Simulation summary

At the vdW-DF2 level, CdGa4Sb4S (R3m, #160) (+0.8% uniaxial strain parallel to [11-20]) shows an energy relative to the unstrained cell of 0.212 meV/atom and a uniaxial stress, positive in tension of 0.362 GPa. At the MS-PBEl level, wurtzite indium antimonide (under uniaxial strain of +2.4% in the [0001] direction, other dimensions fixed) shows an energy relative to the unstrained cell of 6.075 meV/atom and a uniaxial stress, positive in tension of 1.973 GPa.